Computed values

Q: What does r²SCAN+rVV10 give for one N<sub>2</sub> molecule on free-standing monolayer H-phase MoS<sub>2</sub> with a seven-atom vacancy of one Mo and its six S neighbours (remark: the empty opening is metastable; the gas bonds to the opening on its way, and may stay there; the molecule can also react with the sheet)?
A: The change in zero-point energy on going from the free gas to the transition state for passing through is 0.028 eV.